With DFT-r2SCAN, we obtain for an O atom (bonded to 1 Ga and 3 Zn; 3.93 Å from the defect) at interstitial H (charge -1; as H on metal; nearest metals Ga at 1.5 Å, Zn at 2.6 Å, Ga at 3.0 Å, Ga at 3.0 Å and Ga at 3.1 Å) in amorphous InGaZnO_x (In/Ga/Zn molar ratio 1/3/2) (remark: not checked against measurements; a learned potential made the glass; usually not the lowest form at this charge; without the cell's charged background, about 0.2 eV higher per unit of positive charge; with the core hole its sign may differ) an initial-state O 1s binding-energy shift (relative to its element's mean in the defect-free film) of 0.49 eV and an initial-state O 1s binding-energy shift (relative to the same atom without the defect) of -0.09 eV.
With DFT-r2SCAN, we obtain for an O atom (bonded to 1 In and 2 Ga; 3.86 Å from the defect) at interstitial H (charge +1; as a hydroxyl; nearest metals Ga at 2.3 Å, Ga at 2.3 Å, Zn at 2.5 Å, In at 2.9 Å and In at 3.0 Å) in low-density a-InGaZnO4 (ρ = 5.53 g/cm³) (remark: not checked against measurements; a learned potential made the glass; includes a lasting rearrangement of the glass; without the cell's charged background, about 0.2 eV higher per unit of positive charge; with the core hole its sign may differ) an initial-state O 1s binding-energy shift (relative to its element's mean in the defect-free film) of 0.20 eV and an initial-state O 1s binding-energy shift (relative to the same atom without the defect) of 0.09 eV.
Calculations on an O atom (bonded to 3 In and 1 Ga; 3.21 Å from the defect) at interstitial H (charge +1; as a hydroxyl; nearest metals Zn at 2.4 Å, In at 2.7 Å, In at 2.9 Å, In at 2.9 Å and In at 2.9 Å) in amorphous InGaZnO_x (In/Ga/Zn molar ratio 5/1/3) with DFT-r2SCAN (remark: not checked against measurements; a learned potential made the glass; includes a lasting rearrangement of the glass; without the cell's charged background, about 0.2 eV higher per unit of positive charge; with the core hole its sign may differ) yield an initial-state O 1s binding-energy shift (relative to its element's mean in the defect-free film) of -0.07 eV and an initial-state O 1s binding-energy shift (relative to the same atom without the defect) of -0.09 eV.
With DFT-r2SCAN, we obtain for an O atom (bonded to 1 In and 2 Ga; 3.08 Å from the defect) at an O vacancy (charge 0; the missing O was bonded to 2 In and 2 Zn; nearest metals In at 1.3 Å, In at 1.8 Å, Zn at 2.3 Å, Zn at 2.7 Å and Ga at 3.5 Å) in amorphous InGaZnO_x (In/Ga/Zn molar ratio 2/1/1) (remark: not checked against measurements; a learned potential made the glass; includes a lasting rearrangement of the glass; with the core hole its sign may differ) an initial-state O 1s binding-energy shift (relative to its element's mean in the defect-free film) of -0.16 eV and an initial-state O 1s binding-energy shift (relative to the same atom without the defect) of -0.12 eV.
Calculations on an O atom (bonded to 3 Ga; 2.66 Å from the defect) at an O vacancy holding two H (charge 0; as two H on metals; the missing O was bonded to 3 Ga; nearest metals Ga at 1.7 Å, Ga at 1.9 Å, Ga at 2.1 Å, Ga at 2.9 Å and Ga at 3.2 Å) in amorphous Ga2O3 with DFT-r2SCAN (remark: not checked against measurements; a learned potential made the glass; with the core hole its sign may differ) yield an initial-state O 1s binding-energy shift (relative to its element's mean in the defect-free film) of -0.46 eV and an initial-state O 1s binding-energy shift (relative to the same atom without the defect) of 0.06 eV.
Calculations on an O atom (bonded to 1 In and 2 Zn; 3.46 Å from the defect) at an O vacancy holding one H (charge -1; as H on metal; the missing O was bonded to 3 In; nearest metals In at 1.9 Å, In at 2.2 Å, In at 2.4 Å, In at 2.5 Å and Ga at 3.6 Å) in amorphous InGaZnO_x (In/Ga/Zn molar ratio 5/1/6) with DFT-r2SCAN (remark: not checked against measurements; a learned potential made the glass; it may ionize in a larger cell; metals trap two of the electrons, and in HSE06 such forms are almost never as stable as charge +1; includes a lasting rearrangement of the glass; without the cell's charged background, about 0.2 eV higher per unit of positive charge; with the core hole its sign may differ) yield an initial-state O 1s binding-energy shift (relative to its element's mean in the defect-free film) of -0.21 eV and an initial-state O 1s binding-energy shift (relative to the same atom without the defect) of 0.17 eV.
With DFT-r2SCAN, we obtain for an O atom (bonded to 1 In, 1 Ga and 2 Zn; 3.90 Å from the defect) at an O vacancy holding one H (charge -1; as H on metal; the missing O was bonded to 1 Ga and 2 Zn; nearest metals Zn at 1.6 Å, Zn at 1.9 Å, Ga at 2.0 Å, Zn at 2.9 Å and Ga at 3.3 Å) in amorphous InGaZnO_x (In/Ga/Zn molar ratio 1/1/2) (remark: not checked against measurements; a learned potential made the glass; it may ionize in a larger cell; metals trap two of the electrons, and in HSE06 such forms are almost never as stable as charge +1; without the cell's charged background, about 0.2 eV higher per unit of positive charge; with the core hole its sign may differ) an initial-state O 1s binding-energy shift (relative to its element's mean in the defect-free film) of 0.01 eV and an initial-state O 1s binding-energy shift (relative to the same atom without the defect) of 0.12 eV.
With DFT-r2SCAN, we obtain for an O atom (bonded to 4 In; 3.84 Å from the defect) at interstitial H (charge +1; as a hydroxyl; nearest metals In at 2.5 Å, In at 2.6 Å, In at 2.6 Å, In at 2.9 Å and In at 3.1 Å) in amorphous InGaZnO_x (In/Ga/Zn molar ratio 10/1/1) (remark: not checked against measurements; a learned potential made the glass; without the cell's charged background, about 0.2 eV higher per unit of positive charge; with the core hole its sign may differ) an initial-state O 1s binding-energy shift (relative to its element's mean in the defect-free film) of 0.26 eV and an initial-state O 1s binding-energy shift (relative to the same atom without the defect) of 0.10 eV.
With DFT-r2SCAN, we obtain for an O atom (bonded to 3 In; 3.99 Å from the defect) at an O vacancy holding two H (charge 0; as two H on metals; the missing O was bonded to 1 In and 3 Zn; nearest metals Zn at 1.9 Å, Zn at 2.1 Å, In at 2.1 Å, Zn at 2.8 Å and Zn at 3.3 Å) in amorphous InGaZnO_x (In/Ga/Zn molar ratio 3/1/1) (remark: not checked against measurements; a learned potential made the glass; with the core hole its sign may differ) an initial-state O 1s binding-energy shift (relative to its element's mean in the defect-free film) of -0.49 eV and an initial-state O 1s binding-energy shift (relative to the same atom without the defect) of -0.07 eV.
Calculations on an O atom (bonded to 4 In; 3.23 Å from the defect) at interstitial H (charge -1; as H on metal; nearest metals In at 1.7 Å, In at 2.0 Å, In at 3.0 Å, In at 3.1 Å and In at 3.1 Å) in amorphous In2O3 with DFT-r2SCAN (remark: not checked against measurements; a learned potential made the glass; usually not the lowest form at this charge; includes a lasting rearrangement of the glass; without the cell's charged background, about 0.2 eV higher per unit of positive charge; with the core hole its sign may differ) yield an initial-state O 1s binding-energy shift (relative to its element's mean in the defect-free film) of 0.31 eV and an initial-state O 1s binding-energy shift (relative to the same atom without the defect) of -0.16 eV.
Calculations on an O atom (bonded to 4 Zn; 3.09 Å from the defect) at an O vacancy holding one H (charge -1; as H on metal; the missing O was bonded to 4 Zn; nearest metals Zn at 1.3 Å, Zn at 1.7 Å, Zn at 1.7 Å, Zn at 2.8 Å and In at 3.3 Å) in amorphous In-Zn oxide (In:Zn = 1:3) with DFT-r2SCAN (remark: not checked against measurements; a learned potential made the glass; it may ionize in a larger cell; metals trap two of the electrons, and in HSE06 such forms are almost never as stable as charge +1; includes a lasting rearrangement of the glass; without the cell's charged background, about 0.2 eV higher per unit of positive charge; with the core hole its sign may differ) yield an initial-state O 1s binding-energy shift (relative to its element's mean in the defect-free film) of 0.06 eV and an initial-state O 1s binding-energy shift (relative to the same atom without the defect) of -0.01 eV.
Calculations on an O atom (bonded to 1 Ga and 2 Zn; 2.67 Å from the defect) at interstitial H (charge -1; as a hydroxyl; nearest metals Zn at 2.4 Å, Zn at 2.5 Å, Zn at 2.6 Å, Ga at 2.6 Å and Zn at 3.0 Å) in amorphous InGaZnO_x (In/Ga/Zn molar ratio 1/3/6) with DFT-r2SCAN (remark: not checked against measurements; a learned potential made the glass; metals trap two of the electrons, and in HSE06 such forms are almost never as stable as charge +1; includes a lasting rearrangement of the glass; without the cell's charged background, about 0.2 eV higher per unit of positive charge; with the core hole its sign may differ) yield an initial-state O 1s binding-energy shift (relative to its element's mean in the defect-free film) of -0.40 eV and an initial-state O 1s binding-energy shift (relative to the same atom without the defect) of 0.21 eV.
Calculations on an O atom (bonded to 1 In and 2 Ga; 2.81 Å from the defect) at interstitial H (charge +1; as a hydroxyl; nearest metals Ga at 2.4 Å, In at 2.6 Å, In at 2.6 Å, Zn at 2.7 Å and In at 2.8 Å) in amorphous InGaZnO_x (In/Ga/Zn molar ratio 3/1/2) with DFT-r2SCAN (remark: not checked against measurements; a learned potential made the glass; without the cell's charged background, about 0.2 eV higher per unit of positive charge; with the core hole its sign may differ) yield an initial-state O 1s binding-energy shift (relative to its element's mean in the defect-free film) of 0.57 eV and an initial-state O 1s binding-energy shift (relative to the same atom without the defect) of 0.19 eV.
With DFT-r2SCAN, we obtain for an O atom (neighbours Zn at 1.93 Å (which has 4 O), Zn at 1.96 Å (4 O), In at 2.05 Å (6 O); 2.9 Å from the defect) at interstitial H (charge -1; as H on metal; nearest metals In at 1.8 Å, Ga at 2.7 Å, In at 2.9 Å, Ga at 3.3 Å and Ga at 3.7 Å) in amorphous In-Ga-Zn oxide (In:Ga:Zn = 2:2:1) (remark: not checked against measurements; a learned potential made the glass; usually not the lowest form at this charge; includes a lasting rearrangement of the glass; without the cell's charged background, about 0.2 eV higher per unit of positive charge; with the core hole its sign may differ) an initial-state O 1s binding-energy shift (relative to its element's mean in the defect-free film) of -0.53 eV and an initial-state O 1s binding-energy shift (relative to the same atom without the defect) of 0.19 eV.
Calculations on an O atom (bonded to 1 Ga and 3 Zn; 3.26 Å from the defect) at an O vacancy (charge 0; the missing O was bonded to 1 In, 1 Ga and 1 Zn; nearest metals Ga at 1.6 Å, Zn at 1.6 Å, In at 2.0 Å, In at 3.5 Å and Ga at 3.6 Å) in amorphous InGaZnO_x (In/Ga/Zn molar ratio 2/1/2) with DFT-r2SCAN (remark: not checked against measurements; a learned potential made the glass; with the core hole its sign may differ) yield an initial-state O 1s binding-energy shift (relative to its element's mean in the defect-free film) of 0.04 eV and an initial-state O 1s binding-energy shift (relative to the same atom without the defect) of -0.02 eV.
Calculations on an O atom (bonded to 2 In and 1 Ga; 3.96 Å from the defect) at interstitial H (charge -1; as a hydroxyl; nearest metals Ga at 2.5 Å, Ga at 2.5 Å, In at 2.5 Å, In at 2.6 Å and In at 2.7 Å) in amorphous ternary oxide containing indium and gallium in a mole ratio of 3 to 1 with DFT-r2SCAN (remark: not checked against measurements; a learned potential made the glass; metals trap two of the electrons, and in HSE06 such forms are almost never as stable as charge +1; without the cell's charged background, about 0.2 eV higher per unit of positive charge; with the core hole its sign may differ) yield an initial-state O 1s binding-energy shift (relative to its element's mean in the defect-free film) of 0.33 eV and an initial-state O 1s binding-energy shift (relative to the same atom without the defect) of -0.01 eV.
With DFT-r2SCAN, we obtain for an O atom (bonded to 1 Ga and 2 Zn; 3.47 Å from the defect) at an O vacancy (charge 0; the missing O was bonded to 2 Ga and 2 Zn; nearest metals Ga at 1.4 Å, Ga at 1.6 Å, Zn at 2.3 Å, Zn at 2.8 Å and Zn at 2.9 Å) in amorphous ternary oxide containing gallium and zinc in a mole ratio of 1 to 1 (remark: not checked against measurements; a learned potential made the glass; with the core hole its sign may differ) an initial-state O 1s binding-energy shift (relative to its element's mean in the defect-free film) of -0.38 eV and an initial-state O 1s binding-energy shift (relative to the same atom without the defect) of 0.04 eV.
Calculations on an O atom (bonded to 3 In and 1 Zn; to 2 In and 1 Zn without the defect; 3.01 Å from the defect) at an O vacancy holding one H (charge +1; as H on metal; the missing O was bonded to 2 In and 1 Zn; nearest metals In at 2.0 Å, Zn at 2.1 Å, In at 2.2 Å, In at 3.1 Å and Zn at 3.7 Å) in amorphous In-Zn oxide (In:Zn = 1:1) with DFT-r2SCAN (remark: not checked against measurements; a learned potential made the glass; without the cell's charged background, about 0.2 eV higher per unit of positive charge; with the core hole its sign may differ) yield an initial-state O 1s binding-energy shift (relative to its element's mean in the defect-free film) of 0.29 eV and an initial-state O 1s binding-energy shift (relative to the same atom without the defect) of 0.14 eV.
With DFT-r2SCAN, we obtain for an O atom (bonded to 1 Ga and 2 Zn; 2.91 Å from the defect) at an O vacancy holding one H (charge -1; as H on metal; the missing O was bonded to 4 Zn; nearest metals Zn at 1.1 Å, Zn at 1.6 Å, Zn at 2.2 Å, Zn at 3.2 Å and Zn at 3.3 Å) in amorphous InGaZnO_x (In/Ga/Zn molar ratio 1/1/4) (remark: not checked against measurements; a learned potential made the glass; metals trap two of the electrons, and in HSE06 such forms are almost never as stable as charge +1; includes a lasting rearrangement of the glass; without the cell's charged background, about 0.2 eV higher per unit of positive charge; with the core hole its sign may differ) an initial-state O 1s binding-energy shift (relative to its element's mean in the defect-free film) of -0.06 eV and an initial-state O 1s binding-energy shift (relative to the same atom without the defect) of 0.09 eV.
Calculations on an O atom (bonded to 1 In and 3 Zn; 2.49 Å from the defect) at an O vacancy holding one H (charge -1; as H on metal; the missing O was bonded to 1 In and 3 Zn; nearest metals In at 1.9 Å, Zn at 1.9 Å, Zn at 2.3 Å, Zn at 2.4 Å and Zn at 3.6 Å) in amorphous ternary oxide containing indium and zinc in a mole ratio of 1 to 2 with DFT-r2SCAN (remark: not checked against measurements; a learned potential made the glass; it may ionize in a larger cell; metals trap two of the electrons, and in HSE06 such forms are almost never as stable as charge +1; without the cell's charged background, about 0.2 eV higher per unit of positive charge; with the core hole its sign may differ) yield an initial-state O 1s binding-energy shift (relative to its element's mean in the defect-free film) of 0.30 eV and an initial-state O 1s binding-energy shift (relative to the same atom without the defect) of 0.23 eV.
Calculations on an O atom (bonded to 3 In; to 4 In without the defect; 3.25 Å from the defect) at an O vacancy holding two H (charge +2; as one H on metal and a hydroxyl; the missing O was bonded to 4 In; nearest metals In at 2.1 Å, In at 2.2 Å, In at 2.3 Å, In at 2.7 Å and In at 3.6 Å) in amorphous In-Ga-Zn oxide (In:Ga:Zn = 4:1:1) with DFT-r2SCAN (remark: not checked against measurements; a learned potential made the glass; includes a lasting rearrangement of the glass; without the cell's charged background, about 0.2 eV higher per unit of positive charge; with the core hole its sign may differ) yield an initial-state O 1s binding-energy shift (relative to its element's mean in the defect-free film) of -0.38 eV and an initial-state O 1s binding-energy shift (relative to the same atom without the defect) of 0.15 eV.
Calculations on an O atom (bonded to 1 In, 1 Ga and 1 Zn; 3.79 Å from the defect) at interstitial H (charge -1; as H on metal; nearest metals Ga at 1.6 Å, Ga at 2.0 Å, Zn at 2.6 Å, Zn at 3.1 Å and In at 3.3 Å) in amorphous InGaZnO_x (In/Ga/Zn molar ratio 2/1/3) with DFT-r2SCAN (remark: not checked against measurements; a learned potential made the glass; usually not the lowest form at this charge; without the cell's charged background, about 0.2 eV higher per unit of positive charge; with the core hole its sign may differ) yield an initial-state O 1s binding-energy shift (relative to its element's mean in the defect-free film) of -0.83 eV and an initial-state O 1s binding-energy shift (relative to the same atom without the defect) of -0.15 eV.
Calculations on an O atom (bonded to 2 Ga and 2 Zn; 3.00 Å from the defect) at an O vacancy (charge 0; the missing O was bonded to 2 Ga and 1 Zn; nearest metals Ga at 1.5 Å, Ga at 1.7 Å, Zn at 2.2 Å, Ga at 3.2 Å and Ga at 3.3 Å) in amorphous Ga-Zn oxide (Ga:Zn = 2:1) with DFT-r2SCAN (remark: not checked against measurements; a learned potential made the glass; with the core hole its sign may differ) yield an initial-state O 1s binding-energy shift (relative to its element's mean in the defect-free film) of -0.12 eV and an initial-state O 1s binding-energy shift (relative to the same atom without the defect) of -0.18 eV.
With DFT-r2SCAN, we obtain for an O atom (bonded to 1 In and 2 Ga; 3.52 Å from the defect) at an O vacancy (charge 0; the missing O was bonded to 1 In, 1 Ga and 1 Zn; nearest metals Ga at 1.6 Å, Zn at 1.8 Å, In at 2.0 Å, Zn at 3.4 Å and Ga at 3.5 Å) in amorphous InGaZnO_x (In/Ga/Zn molar ratio 1/2/1) (remark: not checked against measurements; a learned potential made the glass; with the core hole its sign may differ) an initial-state O 1s binding-energy shift (relative to its element's mean in the defect-free film) of 0.02 eV and an initial-state O 1s binding-energy shift (relative to the same atom without the defect) of -0.06 eV.